Compound & Space group & Method & Remark & Net moment [μB per atom] \\
\hline
orthorhombic HoMnAl & Imma, no. 74 & r2SCAN meta-GGA & 4f moments left out & 0.0 \\
Cu2GaAlTe4 & I-4 & r2SCAN+rVV10 & - & 0.0 \\
LiLa2Se3 & P-3m1 & r2SCAN+rVV10 & - & 0.0 \\
Sc18Mo2TeO36 & P-3 & r2SCANh & - & 0.0 \\
tetragonal CaRu$_{2}$Al$_{2}$B & P4/mmm, no. 123 & r2SCAN meta-GGA & - & 0.0 \\
AlSiTe3 & P-31m & r2SCAN meta-GGA & - & 0.0 \\
monoclinic Ba$_{2}$GeAs$_{2}$ & P2$_{1}$/c, no. 14 & r2SCAN+rVV10 & - & 0.0 \\
triclinic Bi$_{3}$Nb$_{12}$VO$_{36}$ & P1, no. 1 & r2SCAN meta-GGA & the magnetic order is undecided & 0.0 \\
tetragonal VCo$_{2}$Ni & P4/mmm, no. 123 & r2SCAN meta-GGA & - & 0.2 \\
HfGeTe4 & Cmc21 & r2SCAN+rVV10 & - & 0.0 \\
HgZn3Se4 & P-43m & DFT-LDA & - & 0.0 \\
monoclinic Na$_{2}$SrMnV$_{2}$O$_{8}$ & P2$_{1}$/c, no. 14 & r2SCAN+U & the magnetic order is undecided & 0.4 \\
tetragonal SrCu$_{2}$O$_{2}$ & I4$_{1}$/amd, no. 141 & r2SCAN meta-GGA & - & 0.0 \\
orthorhombic Sc$_{10}$Ga$_{3}$Sb$_{3}$ & Pmm2, no. 25 & r2SCAN meta-GGA & - & 0.0 \\
trigonal Ba$_{5}$Ti$_{2}$W$_{2}$O$_{15}$ & P$\bar{3}$m1, no. 164 & r2SCAN meta-GGA & - & 0.0 \\
tetragonal BaCdCl$_{4}$ & P4/nbm, no. 125 & r2SCAN+rVV10 & - & 0.0 \\
tetragonal MnPd$_{7}$P$_{2}$ & I4/mmm, no. 139 & r2SCAN meta-GGA & the magnetic order is undecided & 0.5 \\
Ni$_{3}$In$_{2}$Se$_{2}$ shandite & - & DFT (PBEsol) & - & 0.0 \\
cubic Er$_{3}$AlN & Pm$\bar{3}$m, no. 221 & r2SCAN meta-GGA & 4f moments left out & 0.0 \\
cubic TiW$_{31}$ & Fm$\bar{3}$m, no. 225 & r2SCAN meta-GGA & - & 0.0 \\
tetragonal Rb$_{4}$OI$_{2}$ & I4/mmm, no. 139 & r2SCAN meta-GGA & - & 0.0 \\
orthorhombic CaAl$_{2}$ & Imma, no. 74 & r2SCAN meta-GGA & - & 0.0 \\
rhombohedral Sc$_{5}$Sb$_{4}$Se & R$\bar{3}$m, no. 166 & r2SCAN meta-GGA & - & 0.0 \\
orthorhombic La$_{3}$SbO$_{7}$ & Cmcm, no. 63 & HSE06 hybrid DFT & - & 0.0 \\